Calculated properties

tetragonal (P42/nmc) phase of HfO2 doped with Gd on 12.5% of cation sites, with 3.12% of the O sites vacant for charge compensation, stress-free, one quasi-random Hf28Gd4O62 cell
functional: HSE
remark: not checked against measurements; the tetragonal cell is distorted, and is tetragonal only on average; the cell is held, and may deform if free
tr(ε∞)/3: 4.35

Mo-site-doped 2H-MoTe2 (P63/mmc) with an atomic ratio Nb/(Mo + Nb) of 3.12% (4.1×10²⁰ cm⁻³), bulk layered crystal, periodic array of neutral dopants, at the undoped r2SCAN+rVV10 lattice, no spin-orbit coupling
functional: LAK on r2SCAN+rVV10 geometries
remark: not checked against measurements
number of free holes per dopant atom: 1

hydroxylated monoclinic ZrO2(-111), with 4.5 bridging OH per nm², carrying the product of O-H* + RuCp2 → O-Ru(C5H5)* + CpH, reaction Ru(C5H5)* + H2 → RuH* + CpH, 1.33 nm² cell, gas at 10 Pa
functional: transition-state theory on HSE06-D3(BJ)//r2SCAN+rVV10
remark: not checked against measurements; a lower path may exist; the precursor's own reaction is doubtful; the product can fall back, so it assumes a further step that takes 1 s; with estimated vibrations
log10 of net reaction events per site per second at 150 °C, disregarding competing reactions: -22.7
log10 of net reaction events per site per second at 250 °C, disregarding competing reactions: -17.8
log10 of net reaction events per site per second at 350 °C, disregarding competing reactions: -14.6
log10 of net reaction events per site per second at 450 °C, disregarding competing reactions: -13.7

otherwise clean AlAs(110), reaction AsH3(g) + CH3* → AsH2* + CH4(g) (exchange with a surface group; the molecule's H atom bonds to the surface group's C atom, and the rest of the molecule stays on the surface) at a surface Al atom, a neighbouring As bears H, 1.36 nm² cell
functional: rev-vdW-DF2//r2SCAN+rVV10
remark: not checked against measurements; the barrier may be largely the molecule's release from another site
transition-state energy relative to the adsorbed state: 1.59 eV
energy of the transition state above the separated reactants: 0.83 eV
reverse reaction barrier relative to the adsorbed product state: 1.45 eV

amorphous Si3N4 with 4.3 NH2 and 4.3 NH per nm², reaction Mo(CO)6 → Mo(CO)5* + CO at a full inhibitor layer of acetylacetone (enol) (bound by Hacac + NH2* → C5H7O2* + NH3; 3.4 per nm²), less one molecule per cell,, 1.16 nm² cell
functional: HSE06-D3(BJ)//r2SCAN+rVV10
remark: not checked against measurements; from a constrained structure, not a true saddle; its edge-sharing tetrahedra may be unusually reactive; one patch of a glass that a learned potential made; the slab has a lower form
saddle-point energy relative to the isolated reactants: 1.48 eV
ΔE‡ (from the adsorbed state): 2.10 eV
ΔE‡ shift of the TS level by the inhibitor (inhibited − uninhibited, best site on each): 0.99 eV

amorphous In-Ga-Zn oxide (In:Ga:Zn = 5:1:3), Ga atom (bonded to 5 O; 4.00 Å from the defect) at an O vacancy (charge 0; the missing O was bonded to 1 Ga and 2 Zn; nearest metals Ga at 1.6 Å, Zn at 1.7 Å, Zn at 1.7 Å, Zn at 3.0 Å and Zn at 3.2 Å)
functional: LAK on r2SCAN geometries
remark: such values missed their lab check; a learned potential made the glass
NQCC C_Q for Ga-71: -22.9 MHz

(Be, Ge)-codoped w-GaN with Be on 8.33% and Ge on 8.33% of cation sites, stress-free, one quasi-random Ga40Be4Ge4N48 cell
functional: r2SCAN+rVV10
unit-cell volume per cation site: 21.95 Å3
c/a lattice parameter ratio: 1.629
u_avg (wurtzite internal parameter): 0.3771

amorphous 1:3:2 indium-gallium-zinc oxide, In atom (with a share of the trapped electrons; neighbours O at 2.13, 2.17 and 2.17 Å; nearest metal Ga at 2.63 Å; 3.52 Å from the defect) at interstitial H (charge -1; as a hydroxyl; nearest metals Zn at 2.6 Å, Ga at 2.6 Å, Ga at 2.7 Å, In at 3.3 Å and In at 3.3 Å)
functional: r²SCAN
remark: not checked against measurements; a learned potential made the glass; metals trap two of the electrons, and in HSE06 such forms are almost never as stable as charge +1; without the cell's charged background, about 0.2 eV higher per unit of positive charge; with the core hole its sign may differ
initial-state In 1s core-level shift (CLS) from the mean In binding energy in the defect-free film: 0.11 eV
initial-state In 1s core-level binding energy shift relative to the same atom in the defect-free structure: -0.21 eV

polar Pca2₁ phase of ZrO2 with 3.12 cat.% Ba and compensating vacancies on 1.56% of O sites, (111) film at +2% biaxial strain, one quasi-random Zr31BaO63 cell
functional: r2SCAN+rVV10
mean Born charge of barium: 2.84 e
mean Born charge of zirconium: 5.35 e
mean Born charge of oxygen: -2.68 e

gas-phase electron-impact dissociative ionization SiH2(OSiH3) + e⁻ → H⁺ + SiH(OSiH3) + 2e⁻
functional: CCSD(T)//ωB97X-D3(BJ)
remark: not checked against measurements
0 K thermochemical limit for the reaction: 16.01 eV

B3-type AlN with Gd at 41.7% cation-site occupancy, stress-free, one quasi-random Al28Gd20N48 cell
functional: GGA-PBEsol
remark: the same calculation in HSE06 missed its lab check; 4f levels left out
theoretical energy gap (counting any defect levels): 1.9 eV

4H-silicon carbide, migration of the Te_Si–Va_Si pair, path: the lowest for long-range travel within one plane, charge -2
functional: GGA-PBEsol
remark: not checked against measurements
lowest principal component of the activation elastic dipole tensor, transition state minus the orientation average of the ground state (positive if the crystal expands): -0.5 eV
intermediate principal value of the saddle-point elastic dipole tensor relative to the orientation-averaged ground state (positive = expansive): 6.9 eV
ΔP_max, largest principal elastic dipole of the transition state after subtracting the orientation-averaged ground-state dipole (positive for dilatation of the crystal): 21.7 eV

bixbyite In2O3 (Ia-3), Al on In's site, in its lowest form at each charge
functional: r²SCAN
remark: the supercell may bias an open shell's anisotropy; not checked against measurements
minimum dE_f/dε over defect orientations for biaxial tensile strain in the (001) plane, q = +1, EF at the VBM: 96 meV/%
max. slope of formation energy vs. (001) biaxial tensile strain across orientational variants of the defect, q = +1, EF = VBM: 127 meV/%
minimum ∂E_form/∂ε over orientations, uniaxial tension along [110] with lateral relaxation, charge state +1, Fermi level at Ev: 17 meV/%
max ∂E_form/∂ε for [110] uniaxial stress, tension positive, maximum taken over orientations, charge state q = +1, εF = VBM: 69 meV/%

O at an interstitial site in amorphous In-Zn oxide (In:Zn = 1:3 at. ratio)
functional: HSE06 (relaxed in HSE06)
remark: a learned potential made the glass; not checked against measurements, and a related check on crystals missed
SD of the (0/-2) CTL over sites: 0.15 eV
SD of the (0/-1) CTL over sites: 0.32 eV
SD of the (-1/-2) CTL over sites: 0.25 eV
site-to-site standard deviation of the charge transition level ε(0/-2) relative to the VBM: 0.18 eV
site-to-site standard deviation of the charge transition level ε(0/-1) relative to the VBM: 0.35 eV
site-to-site standard deviation of the charge transition level ε(-1/-2) relative to the VBM: 0.24 eV

elementary step H2(ads) + Cl(ads) → HCl(ads) + H(ads) on Cu(111)
functional: harmonic transition-state theory on RPBE//rev-vdW-DF2
log10 of the forward rate constant in s⁻¹ at 200 °C, per site at unit coverages: -0.7
log10 of the forward rate constant in s⁻¹ at 300 °C, per site at unit coverages: 1.1
log10 of the forward rate constant in s⁻¹ at 400 °C, per site at unit coverages: 2.3
log10 of the site-normalized backward rate constant in s⁻¹ at unit coverages, 300 °C: 7.8

amorphous 5:1:6 indium-gallium-zinc oxide, O atom (of a hydroxyl; neighbours Zn at 2.03 Å (which has 4 O), In at 2.25 Å (6 O), In at 2.33 Å (6 O); H at 0.971 Å; 0.97 Å from the defect) at interstitial H (charge +1; as a hydroxyl; nearest metals Zn at 2.4 Å, Zn at 2.6 Å, In at 2.7 Å, In at 2.9 Å and Zn at 3.0 Å)
functional: LAK ΔSCF on r2SCAN geometries
remark: a learned potential made the glass; without the cell's charged background, about 0.2 eV higher per unit of positive charge
core-electron binding energy shift ΔCEBE of O 1s from the O mean in the defect-free film: 2.16 eV